reactant complex of the gas-phase reaction Ru(chd)(CO)2 + cyclo[NHSiH2NHSiH2] → RuH(cyclo[NSiH2NHSiH2])(chd)(CO)2, singlet; second reactant: a molecular model of a silazane ring of two Si; surface modeled: silicon nitride; chd: 1,3-cyclohexadiene | ωB97X-D3(BJ) | r_Ru–Si (extra reactant–reactant bond) 2.41 angstrom | Mayer bond order (MBO) of the additional Ru–Si bond linking the reactants 0.67 | r_Ru–H (extra reactant–reactant bond) 1.65 angstrom | Mayer bond order (MBO) of the additional Ru–H bond linking the reactants 0.54 | Hirshfeld group charge Q of the atoms originating from the first reactant 0.16 e
gas-phase silylation Ru(EtCp)2 + SiH4 → Ru(EtCp)(SiH3) + EtCpH, EtCpH: 1-ethylcyclopentadiene | ωB97X-D3(BJ) | length of the new ruthenium–silicon bond in the first reaction product 2.24 angstrom | Ru–Si Mayer bond order in the first product (new bond) 1.09 | Ru Hirshfeld charge (first product) 0.20 e | new H–C bond length in the second product 1.11 angstrom | Mayer bond order of the new H-C bond in the second product 0.92
gas-phase silylation Ru(CH3)Cp(CO)2 + Si2H6 → Ru(SiH3)Cp(CO)2 + SiH3CH3 | ωB97X-D3(BJ) | length of the new ruthenium–silicon bond in the first reaction product 2.36 angstrom | Ru–Si Mayer bond order in the first product (new bond) 0.90 | Ru Hirshfeld charge (first product) 0.25 e | new Si–C bond length in the second product 1.87 angstrom | Mayer bond order of the new Si-C bond in the second product 1.10 | net charge on Si in the second product from Hirshfeld population analysis 0.31 e